Calculated properties

compound & symmetry & theory & result \\
\hline
chromium nickel antimonide (Cr₃NiSb₄) & P-3m1 & DFT (r2SCAN) & Vzz(Ni) -2.02 ×10²¹ V/m²; Ni quadrupolar asymmetry parameter ηQ 0.00; absolute value of the nuclear quadrupole coupling constant of nickel 7.90 MHz; highest Ni NQR frequency 3.95 MHz \\
intermetallic Ba₂Ag₂Au & Amm2 & DFT (r2SCAN) & Re(ε) at 633 nm -7.3; imaginary part of the relative permittivity at 633 nm 10 \\
ZrPdCuAl & P-6m2 & DFT (r2SCAN) & average Bader charge of Zr 1.68 e; average Bader charge of Pd -1.87 e; average Bader charge of Cu -1.20 e; average Bader charge of Al 1.39 e \\
bismuth chromium oxide (Bi₆Cr₂O₁₅) & Ccc2 & DFT (r2SCAN) & mean Bader basin volume V_Bader of Bi 20.4 Å3; mean Bader basin volume V_Bader of Cr 7.3 Å3; mean Bader basin volume V_Bader of O 15.3 Å3 \\